{"formula": "SiOCH, modeled as methylated amorphous SiO₂ with 2.8 Si-CH₃ and 1.4 OH per nm²", "case": "reaction [C4H6O2]H* + RuO4 → [C4H6O2]ORuO2(OH)* at a full inhibitor layer of butanoic acid (bound by nPrCOOH + OH* → C4H7O2* + H2O; 0.7 per nm²), 1.45 nm² cell", "xc": "r2SCAN+rVV10", "remark": "one patch of a glass that a learned potential made; the slab may have a lower form", "net Bader charge of the reacting C atom at the TS [e]": -0.09, "net Bader charge of the reacting H atom at the TS [e]": 0.44}
{"formula": "bare Ru(0001)", "case": "reaction Ru(tmm)(CO)3 → C7H5O3Ru* + H* (by C-H scission; Ru(tmm)(CO)3 = tricarbonyl(trimethylenemethane)ruthenium) at a full inhibitor layer of benzaldehyde (bound by benzaldehyde → C7H5O* + ½ H2; 2.5 per nm²), less one molecule per cell,, 1.57 nm² cell", "xc": "r2SCAN+rVV10", "net Bader charge of the reacting C atom at the TS [e]": -0.38, "net Bader charge of the reacting H atom at the TS [e]": -0.04}
{"formula": "W (110), bare", "case": "reaction Mo(cht)(CO)3 → C10H7MoO3* + H* (by C-H scission; Mo(cht)(CO)3 = tricarbonyl(cycloheptatriene)molybdenum) at a full inhibitor layer of 3-hexyne (bound by hexyne → C6H9* + ½ H2; 3.4 per nm²), less one molecule per cell,, 1.48 nm² cell", "xc": "r2SCAN+rVV10", "remark": "other bonds change too", "net Bader charge of the reacting C atom at the TS [e]": -0.49, "net Bader charge of the reacting H atom at the TS [e]": -0.17}
{"formula": "otherwise H-saturated 4H-SiC(0001̄)", "case": "reaction H(g) + CH3* → CH2* + H2(g) (abstraction by a radical) at a surface C atom, a neighbouring C bears H, 0.98 nm² cell", "xc": "r2SCAN+rVV10", "net Bader charge of the reacting C atom at the saddle point [e]": -0.07}
{"formula": "Mo (110), bare", "case": "reaction Mo(CO)6 → Mo(CO)5* + CO* at a full inhibitor layer of C6H6 (bound by C6H6 → C6H5* + ½ H2; 2.6 per nm²), 1.54 nm² cell", "xc": "r2SCAN+rVV10", "remark": "the inhibitors move aside, over an unknown barrier", "net Bader charge of the reacting C atom at the TS [e]": 0.11}